Calculated properties

one-shot HSE06 on r2SCAN+rVV10 orbitals and geometries predicts that an M-phase (P21/c) Hf0.5Zr0.5O2 (001) film with 6 layers of metal ions and vacuum on both sides (Hf and Zr in alternate planes, 2×1 cell, bare, doped with 1 La for Hf and 1 F for O per 53 Å² cell, dopants in the middle layers) (remark: not checked against measurements) has a La incorporation energy from hexagonal La2O3 and HF with monoclinic HfO2 and H2O formed of -0.408 eV per La.

one-shot HSE06 on r2SCAN+rVV10 orbitals and geometries gives a substrate-free ZrO2 film 6 cation layers thick, cut parallel to the (001) plane of the antipolar Pbca crystal (La one cation layer below the outermost, 2 La-for-Zr substitution and 1 missing O per 53 Å² cell, nothing adsorbed, axes of the 10.1 × 5.3 × 5.1 Å cell) (remark: not checked against measurements) a ΔE_sol(La) (hex. La2O3 in, monoclinic ZrO2 out) of -0.454 eV per La.